Computed values

MACE-MPA-0 (machine-learned potential) predicts that BrI2Rb3 (space group P-3m1) has a lowest zone-center optical phonon frequency (negative if imaginary) of 33.96 1/cm.
MACE-MPA-0+D3(BJ) (machine-learned potential) gives ordered Sn0.5Si0.5O2 (space group Cc) a lowest zone-center optical phonon frequency (negative if imaginary) of 32.44 1/cm.
PET-OMAD-S+D3(BJ) (machine-learned potential) gives CuAu-ordered InGaSb2 (space group P-4m2) a lowest zone-center optical phonon frequency (negative if imaginary) of 39.93 1/cm.
r²SCAN predicts that ordered Mo0.5W0.5O3 (space group P4/mmm) (+1.5% biaxial strain in the (001) plane) has a lowest zone-center optical phonon frequency (negative if imaginary) of -446.0 1/cm.
GGA-PBE predicts that CNZr2 (space group P4/mmm) (+3% uniaxial strain along [001]) has a lowest zone-center optical phonon frequency (negative if imaginary) of 202.2 1/cm.
When unstrained MgO (Fm-3m) is measured, the electronic permittivity is 2.95 (square of refractive index) and the refractive index is 1.74 (at 589 nm). GGA-PBE gives MgO (space group Fm-3m) (-0.8% biaxial strain in the (001) plane) a lowest zone-center optical phonon frequency (negative if imaginary) of 352.0 1/cm, an average high-frequency dielectric constant of 3.150, a static refractive index n(0) averaged over directions of 1.775 and a Δn (ne − no) of 0.009.
optB88-vdW gives O5SbTa (space group I4mm) a lowest zone-center optical phonon frequency (negative if imaginary) of -163.5 1/cm.
RPBE predicts that layered hexagonal NSc has a lowest zone-center optical phonon frequency (negative if imaginary) of 200.4 1/cm.
In the lab, BeF2 (amorphous) shows a refractive index of 1.275 (at 589 nm). GGA-PBEsol predicts that BeF2 (space group P6222) has a lowest zone-center optical phonon frequency (negative if imaginary) of -45.90 1/cm, an average high-frequency dielectric constant of 1.758, a static refractive index n(0) averaged over directions of 1.326 and a Δn (ne − no) of 0.002.
GGA-PBE gives Ti2W3 (space group C2/m) a lowest zone-center optical phonon frequency (negative if imaginary) of 117.9 1/cm.
Measurements on unstrained SnO (P4/nmm) find a refractive index of 2.78 (at 589 nm). PBE+D3(BJ) predicts that SnO (space group Pmn21) (+1% biaxial strain in the (010) plane) has a lowest zone-center optical phonon frequency (negative if imaginary) of 95.28 1/cm, an average high-frequency dielectric constant of 7.322 and a static refractive index n(0) averaged over directions of 2.706.
GGA-PBE gives ordered Na0.75Li0.25I (space group R-3m) a lowest zone-center optical phonon frequency (negative if imaginary) of 31.32 1/cm.
PET-MAD-S 1.6 (machine-learned potential) gives Hg2Pt (space group P4/mmm) (+3% uniaxial strain along [110], other dimensions held) a lowest zone-center optical phonon frequency (negative if imaginary) of 44.55 1/cm.
MACE-MPA-0 (machine-learned potential) predicts that GeO4Ti (space group Cmmm) has a lowest zone-center optical phonon frequency (negative if imaginary) of 107.7 1/cm.
r²SCAN predicts that Al2NP (space group R3m) (+1% uniaxial strain along [1-100]) has a lowest zone-center optical phonon frequency (negative if imaginary) of 162.5 1/cm.
PET-OMAD-S (machine-learned potential) predicts that C3Ta2Zr (space group P-3m1) (+2.4% uniaxial strain along [0001], other dimensions held) has a lowest zone-center optical phonon frequency (negative if imaginary) of 98.30 1/cm.